single-layer SnS with the SnS structure, second-lowest form kept from a search in a 2×2 cell, on the polar form's lattice, space group Pc by r2SCAN+rVV10 (remark: not checked against measurements; only roughly relaxed, and may have returned to the polar or another known form) → relative energy (polar phase set to zero) 29.00 meV per 4-atom cell, magnitude of the electrostatic potential step across it 0.000 V, thickness from atomic positions (z$_{max}$ − z$_{min}$) 2.96 angstrom
SnS-structured monolayer SnSe, at +4% strain along the armchair axis with the other axis held, in a form with the cell's two metals shifted opposite ways, on the polar form's lattice by DFT (r2SCAN) (remark: not checked against measurements) → relative energy (polar phase set to zero) 111.35 meV per 4-atom cell
SnS-structured monolayer GeSe, at +4% strain along the zigzag axis with the other axis held, in a form with the polar displacement turned along the zigzag axis, on the polar form's lattice by r2SCAN+rVV10 (remark: not checked against measurements) → relative energy (polar phase set to zero) 473.78 meV per 4-atom cell
SnS-structured monolayer SnTe, in a form with no polar shift, on its own relaxed lattice by DFT (PBEsol) (remark: not checked against measurements; it has no polar well) → relative energy (polar phase set to zero) 0.00 meV per 4-atom cell
an SnS-type monolayer of GeS, at +4% biaxial strain, in a form with the cell's two metals shifted opposite ways, on the polar form's lattice by DFT (r2SCAN) (remark: not checked against measurements) → relative energy (polar phase set to zero) 216.98 meV per 4-atom cell